GFN1-xTB (tight binding) gives GaAlP2 (space group Pmc21) (+2.25% shear strain between [010] and [001]) an elastic strain energy of 0.991 meV/atom and a σ_shear of 0.678 GPa.
PET-OMat-S (machine-learned potential) gives Sn2CuAu (space group P-3m1) (+2.4% uniaxial strain parallel to [0001]) an elastic strain energy of 3.165 meV/atom and a uniaxial stress σ (positive in tension) of 1.773 GPa.
PBE+D3(BJ) gives ordered W0.75Mo0.25S2 (space group Imm2) (-3% uniaxial strain parallel to [100]) an elastic strain energy of 12.80 meV/atom and a uniaxial stress σ (positive in tension) of -8.004 GPa.
rigid-ion Morse (force field) predicts that BaTiO3 (space group Amm2) (+2% biaxial strain in the (001) plane) (remark: doubtful) has an elastic strain energy of 10.64 meV/atom and a ⟨σ∥⟩ (tension positive) of 6.446 GPa.
DFT-PBE predicts that ZnBa2TeO6 (space group Fm-3m) (+1% (001) biaxial strain) has an elastic strain energy of 0.902 meV/atom and a ⟨σ∥⟩ (tension positive) of 0.994 GPa.
DFT-r2SCAN gives HfZrNbN3 (space group I4mm) (-2% biaxial strain in the (110) plane) an elastic strain energy of 20.66 meV/atom and a ⟨σ∥⟩ (tension positive) of -14.89 GPa.
DFT-PBE gives ordered Cd0.5Zn0.5Se0.75Te0.25 (space group Pmm2) (sheared by +2.4% between the [001] and [010] axes) an elastic strain energy of 1.270 meV/atom and a σ_shear of 0.607 GPa.
DFT (LDA) gives Pb3CdSeTe3 (space group Pmmm) (-3.6% uniaxial strain along [010], other dimensions held) (remark: doubtful) an elastic strain energy of 17.84 meV/atom.
DFT-PBEsol predicts that a sheet of ordered In0.75Ga0.25Se (in-plane strain: +1%, biaxial) has an elastic strain energy of 1.406 meV/atom and a mean normal membrane stress (tension positive) of 0.712 N/m.
DFT-PBE gives elpasolite InKCs2F6 (space group Fm-3m) (sheared by +3% between the [110] and [001] axes) an elastic strain energy of 0.687 meV/atom and a σ_shear of 0.337 GPa.
MACE-MPA-0 (machine-learned potential) predicts that ordered CuIn0.5Ga0.5O2 (space group P-3m1) (+2.4% axial strain along [1-100] at fixed cross-section) has an elastic strain energy of 3.928 meV/atom and a uniaxial stress σ (positive in tension) of 3.894 GPa.
PET-OMAD-S (machine-learned potential) gives Ti2LaKO6 (space group P4/mmm) (-2% (001) biaxial strain) an elastic strain energy of 7.793 meV/atom and a ⟨σ∥⟩ (tension positive) of -6.962 GPa.
DFT-PBEsol gives Ca2Nb2O7 (space group Fd-3m) (-0.5% biaxial strain in the (110) plane) an elastic strain energy of 0.682 meV/atom and a ⟨σ∥⟩ (tension positive) of -1.590 GPa.
DFT-PBEsol predicts that ordered Si1.5Ge1.5N4 (space group Cc) (sheared by +1.8% between the [001] and [010] axes) has an elastic strain energy of 1.227 meV/atom and a σ_shear of 1.910 GPa.
PET-MAD-S 1.6 (machine-learned potential) predicts that InCu3Sr2O7 (space group Pmmm) (-1% uniaxial strain parallel to [001]) has an elastic strain energy of 0.664 meV/atom and a uniaxial stress σ (positive in tension) of -1.749 GPa.
DFT (LDA) gives NiCoWMn (space group Fmmm) (+1.5% (001) biaxial strain, out-of-plane dimension fixed) (remark: doubtful) an elastic strain energy of 11.18 meV/atom.